Within HSE06, ZrHf4Co in P4/mmm is found to have a formation energy of 0.0 eV atom⁻¹. Within MACE-MPA-0 (machine-learned potential), Si2N2O in Cmc21 (+2.4% shear strain between [100] and [001]) is found to have an E_strain of 1.342 meV/atom and a τ_shear of 1.467 GPa. Within QSGW, COS in #160 (pressure: 4.5 GPa) is found to have a calculated band gap of 8.0 eV. ordered K1.5Rb1.5H2F in #5 was studied in r2SCAN+D3(BJ)-ATM+SOC, where its harmonic mean of the directional hole effective masses equals 1.506 m_0. Within PBEsol+DMFT, PdNi5Te6Se2 in #160 (pressure: 2 GPa) is found to have a largest paramagnetic-state d-shell local moment at long times of 0.119 μB, a largest instantaneous d-shell magnetic moment of 1.036 μB and an effective mass enhancement of 1.224. Within PBEsol, Ta8Ge in #139 (remark: without LO-TO splitting) is found to have a highest optical phonon frequency at Γ of 193 cm-1. AgTeO3 in C2/m was studied in rev-vdW-DF2, where its V/N equals 16 Å³ per atom. Within PBEsol, Sc4In3Te in Cmmm is found to have a formation energy of -0.4 eV atom⁻¹. Within evGW0@PBEsol, ZnAl2O4 spinel in Fd-3m (+1.2% biaxial strain in the (111) plane) is found to have a calculated min. direct gap of 6.620 eV. C3H12AlN in #160 was studied in MGGAC (remark: doubtful), where its harmonic mean of the directional hole effective masses equals 4.008 m_0. Within M06-SX, VTe5 in #63 is found to have a calculated band gap of 0.0 eV. ordered Hg0.5Zn0.5S0.875Se0.125 in #156 was studied in PET-OMat-S (machine-learned potential) (remark: doubtful: it includes the strain energy of another functional's geometry), where its formation energy equals -0.4 eV atom⁻¹. Sn2CdTe3 in C2/c (on the lattice of Sn2GeTe3) was studied in r2SCAN, where its average distance from each atom to its closest neighbor equals 3.082 Å and its average Cd-site bond length (6 nearest neighbors) equals 3.079 Å. ordered La2Ru2Al0.5Ga0.5 in #5 ((100) biaxial strain, ε = +2.4%) was studied in HSE06, where its D(E) averaged from about 0.2 eV below to about 0.2 eV above EF equals 0.280 states/eV per atom, its E_strain equals 7.926 meV/atom and its mean in-plane stress (negative in compression) equals 2.457 GPa. Within CHGNet 0.3.0 (machine-learned potential), BaCrFeP2O8 in #146 is found to have a frequency of the lowest Γ-point optical mode (negative values denote imaginary frequencies) of -145.7 cm-1. Cs2YScTe4 in P-3m1 was studied in PBEsol, where its V/N equals 36 Å³ per atom. A15 V3Au (uniaxially strained by -2% along [110]) was studied in CHGNet 0.3.0 (machine-learned potential), where its E_strain equals 1.148 meV/atom and its uniaxial stress σ (positive in tension) equals -1.435 GPa. ordered Ga1.5Al0.5NSb in #6 was studied in r2SCAN+D3(BJ) (remark: doubtful: it includes the strain energy of another functional's geometry), where its formation energy equals -0.2 eV atom⁻¹. YInIr2O7 in Imma was studied in PBEsol, where its formation energy equals -1.7 eV atom⁻¹. Within MACE-MPA-0 (machine-learned potential), Fe4Co2PdNi in P4mm (remark: doubtful: it relaxed to a cell whose proportions differ from the given one's by over 8%; without LO-TO splitting) is found to have a highest optical phonon frequency at Γ of 250 cm-1. Within GW (G₀W₀@HSE06), SrSnTi2O6 in #146 is found to have a calculated min. direct gap of 4.268 eV. NaLiWO4 in I-4 was studied in PET-OMat-S (machine-learned potential), where its frequency of the lowest Γ-point optical mode (negative values denote imaginary frequencies) equals 139.7 cm-1. Within PET-OMat-S (machine-learned potential), ordered SrSb1.5As0.5P in #1 is found to have a frequency of the lowest Γ-point optical mode (negative values denote imaginary frequencies) of 53.77 cm-1. HgGaCl4 in #2 (uniaxially strained by -2.4% along [100]) was studied in LDA, where its E_strain equals 1.232 meV/atom and its uniaxial stress σ (positive in tension) equals -0.688 GPa.